With r²SCAN+D3(BJ), we obtain for Ca4BiTe2Br (I4/mmm, no. 139) a directional harmonic mean hole mass ⟨1/m_h*⟩⁻¹ of 0.491 m₀. Calculations on ScNbMoGa (P4mm) with PBEsol+DMFT yield a calculated band-gap energy of 0.00 eV. With r2SCAN, we obtain for Al3Zn2Sn (P4/mmm) a DOS near E_F (about ±0.2 eV) of 0.404 states/eV per atom. With HSE06, we obtain for hafnium silicate (HfSiO4) (P4/nbm, no. 125) a formation energy per atom of -3.16 eV per atom. As measured, HfSiO4 (hafnon (zircon structure), I41/amd) has a formation enthalpy of -2050.6 kJ/mol (298 K, drop solution calorimetry).